FrInS2 in C2/c by r2SCAN → electron band mass 0.31 mₑ
Na2HOBr in P21/m by AM05 → electron band mass 0.36 mₑ
YSeO in Cmce by r2SCAN+D3(BJ) (remark: doubtful) → electron band mass 0.41 mₑ
ZnGa2S2Te2 in C2 by LDA → electron band mass 0.22 mₑ
Mg3In2O6 in R3m by BEEF-vdW → electron band mass 0.30 mₑ
Li4Zr2Se3S3 in Cm by r2SCAN (remark: doubtful) → electron band mass 1.00 mₑ
PbHg2MgTe4 in I-4 by TASK (remark: doubtful) → electron band mass 0.57 mₑ
Cd3Mg2S3Se2 in R3m by r2SCAN → electron band mass 0.19 mₑ
Ga5P2As2Sb in R3m by HISS → electron band mass 0.13 mₑ
B2S3 in Cmc21 by r2SCAN+D3(BJ) → electron band mass 0.51 mₑ
CaSnN2 in I-42d by r2SCAN → electron band mass 0.27 mₑ
Ga5As3Se3 in Pmm2 by HLE17 → electron band mass 0.11 mₑ
In2Al3As4Sb in R3m by r2SCAN → electron band mass 0.08 mₑ
FrLaO2 in P63/mmc by PBEsol → electron band mass 0.47 mₑ
CeSn3O8 in Pm-3m by r2SCAN → electron band mass 0.21 mₑ
Ba2Ga2Al2Se7S in Cm by r2SCAN → electron band mass 0.35 mₑ
BaSrAgAuO4 in P-1 by AM05 → electron band mass 0.43 mₑ
NbIrSn in F-43m by r2SCAN → electron band mass 0.25 mₑ
Bi4Se3O4 in Amm2 by HSE03 → electron band mass 0.43 mₑ
Cd3Zn2SeSTe3 in Cm by optB88-vdW → electron band mass 0.07 mₑ
SrCaBi2O6 in R3 by r2SCAN+D3(BJ)-ATM → electron band mass 1.77 mₑ
Sr3PbO4 in Amm2 by r2SCAN → electron band mass 0.88 mₑ
Sr2AuO2F in R-3m by WC (remark: doubtful) → electron band mass 0.87 mₑ
BeHgMg2S4 in R3m by PBEsol → electron band mass 0.21 mₑ